DFT results

PBE phonon scattering with HSE06-matched bands in an energy-diffusion equation gives a 0.5 µm thick AlInAs$_{2}$ layer with a doping concentration of 5 × 10¹⁶ cm⁻³ an electron drift velocity at breakdown of 0.516 10⁷ cm/s.
PBE electron-phonon scattering with PBE bands corrected to HSE06, in an energy-diffusion equation predicts that 40 µm of 2H-GaN, doped to 2e15 cm⁻³ has an electron drift velocity at breakdown of 1.15 10⁷ cm/s.
PBE phonon scattering with HSE06-matched bands in an energy-diffusion equation predicts that a 1.4 µm thick Al$_{4}$AsSb$_{3}$ layer with a doping concentration of 2.2 × 10¹⁶ cm⁻³ has an electron drift velocity at breakdown of 0.557 10⁷ cm/s.
PBE phonon scattering with HSE06-matched bands in an energy-diffusion equation predicts that an In$_{4}$AsP$_{3}$ region 0.5 µm thick with a doping level of 1 × 10¹⁵ cm⁻³ has an electron drift velocity at breakdown of 0.504 10⁷ cm/s.
PBE electron-phonon scattering with PBE bands corrected to HSE06, in an energy-diffusion equation predicts that a 40-µm-thick zinc-blende GaN drift layer with a doping concentration of 2×10¹⁵ cm⁻³ has an electron drift velocity at breakdown of 1.19 10⁷ cm/s.
PBE phonon scattering with HSE06-matched bands in an energy-diffusion equation gives a GeSi region 1.6 µm thick with a doping level of 1 × 10¹⁵ cm⁻³ an electron drift velocity at breakdown of 0.795 10⁷ cm/s.
PBE phonon scattering with HSE06-matched bands in an energy-diffusion equation gives 1.25 µm of Al3InP4, doped to 1e15 cm⁻³ an electron drift velocity at breakdown of 0.663 10⁷ cm/s.
PBE electron-phonon scattering with PBE bands corrected to HSE06, in an energy-diffusion equation predicts that a 20-micrometer layer of the 2H polytype of AlGaN$_{2}$ with 2.8 × 10¹⁶ dopant atoms/cm³ has an electron drift velocity at breakdown of 0.823 10⁷ cm/s.